Calculated properties

According to DFT-PBEsol, the La_Si defect in 4H-silicon carbide (4H polytype, quasicubic silicon site, -1 charge state) (remark: from a small supercell, whose images affect the defect strongly) has a separation between the lanthanum atom and each of its 3 nearest carbon atoms of 2.28 angstrom, a stretching force constant between lanthanum and each of its 3 nearest carbon atoms of 10.7 eV/Å², an interatomic distance r(La–C) to the 4th closest C atom of 2.32 angstrom and a k_stretch(La–C) for the 4th nearest C of 9.1 eV/Å².
At the DFT-r2SCAN level, the La_C defect in cubic carbon (C) (Fd-3m) (defect charge of +1) shows a nearest-neighbor La–C distance of 1.90 angstrom, a radial force constant of the shortest La–C pair of 27.5 eV/Å², a d(La–C) for the 2nd–4th nearest C atoms of 2.04 angstrom and a radial force constant k_r between La and each of the 2nd to 4th closest neighbouring C atoms of 22.4 eV/Å².